Calculated properties

Q: What does PBEsol give for the Sc4ZrCu5 (101) surface (P4/mmm, tetragonal) (d_slab = 12.6 Å)?
A: The γ_surf is 1.83 J/m^2.

Task: estimate the r²SCAN+rVV10 result for an In substitutional on Zn (site 2 of 3) in Y6Zn5Sn (C2/m, monoclinic) (1-in-10 replacement).
Answer: ΔE_sub -0.50 eV

Q: What does r2SCAN give for a neutral Ga vacancy defect in YAu2GaAl (P4/nmm, tetragonal) (supercell of 30 atoms)?
A: The density of electronic states g(E) within roughly 0.4 eV on either side of the Fermi level is 0.427 states/eV per atom.

Task: estimate the r2SCAN result for a neutral Bi vacancy defect in a sheet of BiRhBr6 (supercell of 32 atoms).
Answer: ionization potential (IP) 6.77 eV

Q: What does AM05 give for a neutral Sr antisite on the Pt site (4-fold site) in Sr2Pt4Si3 (C2, monoclinic) (relative to the pure elements, supercell of 36 atoms) (remark: doubtful: it includes the strain energy of another functional's geometry)?
A: The formation energy is 2.02 eV.

Task: estimate the TM result for the CaGaAl2 (001) surface (Pnma, orthorhombic) (d_slab = 5.6 Å) (remark: doubtful: it includes the strain energy of another functional's geometry).
Answer: γ_surf 1.05 J/m^2

Task: estimate the PBEsol result for VCo4Al5 (P4/mmm, tetragonal).
Answer: lowest optical phonon frequency at Γ (imaginary shown as negative) 104.6 cm-1

Q: What does HSE06 give for SrAgO2 (P4/mmm, tetragonal)?
A: The incompressibility is 102 GPa.

Q: What does SOGGA give for a neutral Ta vacancy defect (site 1 of 3) in Ta3MoAs3P (Cm, monoclinic) (supercell of 24 atoms)?
A: The density of electronic states g(E) within roughly 0.4 eV on either side of the Fermi level is 0.362 states/eV per atom.

Q: What does r2SCAN give for a Zn substitutional on Ga in TiCoPdGa (I-4m2, tetragonal) (1-in-8 replacement)?
A: The ΔE_sub is 0.36 eV.

Q: What does r2SCAN give for PtPd2Ni5Ge8 (Pm, monoclinic)?
A: The lattice constant a is 5.511 Å, the cell length b is 6.974 Å and the c is 6.003 Å.

Task: estimate the r2SCAN result for the Cr3N (11-20) surface (P6_322, hexagonal) (d_slab = 11.5 Å).
Answer: work function Φ 3.64 eV

Q: What does LDA give for the NiCuIn4 (101) surface (P4/mmm, tetragonal) (d_slab = 10.7 Å) (remark: doubtful: it includes the strain energy of another functional's geometry)?
A: The γ_surf is 1.01 J/m^2.

Q: What does r²SCAN+D3(BJ) give for an In substitutional on Pt (next to 3 Se and 3 Te) in ordered PtSe1.2Te0.8 (P-3m1, trigonal) (1-in-20 replacement)?
A: The ΔE_sub is -0.02 eV.

Q: What does HSE06+D3 give for Lu6TeO12 (R-3, rhombohedral)?
A: The atomic volume is 12.9 Å3/atom.

Q: What does MACE-MPA-0 (machine-learned potential) give for the Nb3Al2C (001) surface (P4_132, cubic) (d_slab = 7.1 Å)?
A: The γ_surf is 2.28 J/m^2.